Zr-Zn compound Zr$_{5}$Zn [P4/mmm] by HSEsol -> D(E) averaged from about 0.2 eV below to about 0.2 eV above E$_{F}$ 1.015 states/eV per atom
Co$_{11}$Si$_{5}$ (cobalt silicide) [Pm-3m] by r²SCAN -> net spin moment 0.86 μB/atom